{"formula": "HfGeO4", "sg": "P4/nbm", "xc": "DFT-PBEsol", "Young's modulus (Hill average) [GPa]": 199.9}